Simulation summary

Q: What does r²SCAN give for the point defect Va_Si[0] (site 1 of 3) in TiSi5C6 (R3, no. 146) (48-atom cell)?
A: The cell spin magnetic moment is 2 μB and the max. atomic spin moment ms is 0.466 μB.

Task: estimate the r²SCAN result for Sb substituting for Mn in CsLaMnCl6 (P312) (1 in 6).
Answer: cell spin magnetic moment 26 μB and max. atomic spin moment ms 4.580 μB

Task: estimate the PBEsol result for the point defect P_O (5-fold site) in MgV2O6 (C2/m, no. 12) (1 in 36).
Answer: cell spin magnetic moment 1 μB and max. atomic spin moment ms 0.542 μB

Task: estimate the HSE06 result for the point defect P_Ga[0] (site 2 of 6) in Ga3PAs2 (P3m1, no. 156) (36-atom cell) (remark: doubtful).
Answer: cell spin magnetic moment 0.000 μB and max. atomic spin moment ms 0.000 μB

Q: What does r²SCAN+rVV10 give for the point defect Pd_Al[0] in RhPdNiAl (F-43m, no. 216) (32-atom cell) (remark: doubtful)?
A: The cell spin magnetic moment is 10.59 μB.

Task: estimate the PBEsol+SOC result for the point defect Fe_In (site 1 of 2) in bixbyite In2O3 (1 in 16).
Answer: cell spin magnetic moment 1.099 μB, max. atomic spin moment ms 1.118 μB and maximum absolute local orbital moment 0.783 μB

Q: What does BEEF-vdW give for the point defect Sn_As in BaZrAs2O8 (C2/m, no. 12) (1 in 8)?
A: The cell spin magnetic moment is 1.002 μB and the max. atomic spin moment ms is 0.626 μB.

Task: estimate the r²SCAN result for a neutral K vacancy (4-fold site) in K4BeAs2 (R-3m) (49-atom cell).
Answer: cell spin magnetic moment 1 μB and max. atomic spin moment ms 0.034 μB

Task: estimate the TM result for the point defect Va_Sr[0] in Sr2CoCuP2 (P-6m2, no. 187) (24-atom cell) (remark: doubtful).
Answer: cell spin magnetic moment 5.797 μB

Task: estimate the HISS result for the point defect Zn_Al in NiAl2O4 (Fd-3m, no. 227) (1 in 16).
Answer: cell spin magnetic moment 17 μB and max. atomic spin moment ms 1.947 μB

Q: What does r²SCAN give for the point defect Va_O[0] in LiBaOH (P4/nmm, no. 129) (32-atom cell)?
A: The cell spin magnetic moment is 0.000 μB and the max. atomic spin moment ms is 0.000 μB.

Task: estimate the PBEsol result for the point defect Mo_Cu in chalcopyrite CuAlTe2 (1 in 8) (remark: doubtful: a missing or small moment may come from starting with too little spin, or none).
Answer: cell spin magnetic moment 1.002 μB and max. atomic spin moment ms 0.500 μB

Task: estimate the r²SCAN result for the point defect W_Sn in kesterite Cu2ZnSnS4 (1 in 4).
Answer: cell spin magnetic moment 2 μB

Q: What does r²SCAN+rVV10 give for the point defect In_Sn in PbSnO3 (R-3c, no. 167) (1 in 6)?
A: The cell spin magnetic moment is 1 μB and the max. atomic spin moment ms is 0.122 μB.

Task: estimate the r²SCAN result for the point defect As_S in RaSrS2 (R-3m, no. 166) (1 in 14).
Answer: cell spin magnetic moment 0.995 μB and max. atomic spin moment ms 0.340 μB

Q: What does r²SCAN+rVV10 give for the point defect Va_Co[0] (7-fold site) in V4Co5Sb5 (I-4, no. 82) (28-atom cell)?
A: The cell spin magnetic moment is 1 μB and the max. atomic spin moment ms is 1.065 μB.

Task: estimate the PBEsol result for the point defect Mg_In (site 3 of 4) in In4Sn3O12 (P1, no. 1) (1 in 8).
Answer: cell spin magnetic moment 1 μB and max. atomic spin moment ms 0.137 μB

Q: What does r²SCAN+D3(BJ)-ATM give for a neutral F vacancy (site 1 of 3) in a sheet of In3SeF7 (33-atom cell) (remark: doubtful: the moment doesn't fit the electron count, so bands are partly filled on this k-mesh)?
A: The cell spin magnetic moment is 0.527 μB and the max. atomic spin moment ms is 0.030 μB.

Q: What does r²SCAN give for the point defect Sn_As (site 2 of 2) in Cs2As3 (Fmmm, no. 69) (1 in 18)?
A: The cell spin magnetic moment is 1 μB and the max. atomic spin moment ms is 0.144 μB.

Task: estimate the r²SCAN+D3(BJ) result for the point defect Va_Nb[0] (site 1 of 3) in ordered Ta0.5Nb1.5O5 (P1, no. 1) (28-atom cell).
Answer: cell spin magnetic moment 1 μB and max. atomic spin moment ms 0.395 μB

Q: What does HSE06+SOC give for the point defect Va_Gd[0] (5-fold site) in Gd2Cl3 (C2/m, no. 12) (30-atom cell) (remark: doubtful)?
A: The cell spin magnetic moment is 79.47 μB, the max. atomic spin moment ms is 6.961 μB and the maximum absolute local orbital moment is 0.008 μB.

Q: What does r²SCAN give for a neutral Sb vacancy in Rb2CaMgSb2 (P-4m2) (24-atom cell) (remark: doubtful)?
A: The cell spin magnetic moment is 0.333 μB and the max. atomic spin moment ms is 0.048 μB.

Q: What does HSE06 give for the point defect Co_Fe in Ta3FeS6 (P6_322, no. 182) (1 in 4) (remark: doubtful)?
A: The cell spin magnetic moment is 5.543 μB.

Task: estimate the BLYP+U result for a vanadium-on-copper substitution in CuBC4N4 (P-43m, no. 215) (1 in 4).
Answer: cell spin magnetic moment 4 μB and max. atomic spin moment ms 2.610 μB

Q: What does LDA give for the point defect Bi_Te in K3TaSeTe3 (R3m, no. 160) (1 in 12) (remark: doubtful: the moment doesn't fit the electron count, so bands are partly filled on this k-mesh)?
A: The cell spin magnetic moment is 0.875 μB and the max. atomic spin moment ms is 0.483 μB.

Task: estimate the AM05 result for the point defect Va_Fe[0] in FeGe2 (P4_2/mnm, no. 136) (24-atom cell) (remark: doubtful: the moment doesn't fit the electron count, so bands are partly filled on this k-mesh).
Answer: cell spin magnetic moment 0.538 μB and max. atomic spin moment ms 0.132 μB

Task: estimate the HSE06 result for a neutral vanadium-on-hafnium antisite (next to 1 C and 5 N) in Hf3VCN3 (Amm2, no. 38) (32-atom cell).
Answer: cell spin magnetic moment 9.514 μB and max. atomic spin moment ms 2.101 μB

Task: estimate the SCAN+rVV10 result for K substituting for Ba (10-fold site) in Ba3VO5 (I4/mcm) (1 in 12).
Answer: cell spin magnetic moment 3 μB and max. atomic spin moment ms 0.866 μB

Q: What does HLE17 give for the point defect Y_Mo (site 2 of 2) in beta′-MoO3 (P2_1/c, no. 14) (1 in 8) (remark: doubtful)?
A: The cell spin magnetic moment is 3.011 μB.

Task: estimate the r²SCAN result for the point defect Co_Cu in stannite Cu2CdSnSe4 (1 in 8) (remark: doubtful: the moment doesn't fit the electron count, so bands are partly filled on this k-mesh).
Answer: cell spin magnetic moment 2.37 μB and max. atomic spin moment ms 2.239 μB

Task: estimate the optB88-vdW result for the point defect Au_Hg (site 2 of 2) in ordered Mg0.5Hg0.5Se (P1, no. 1) (25% Au).
Answer: cell spin magnetic moment 1 μB and max. atomic spin moment ms 0.252 μB

Task: estimate the vdW-DF2 result for the point defect Y_Zr in K2Li2ZrTe4 (C2, no. 5) (1 in 4) (remark: doubtful).
Answer: cell spin magnetic moment 0.169 μB and max. atomic spin moment ms 0.020 μB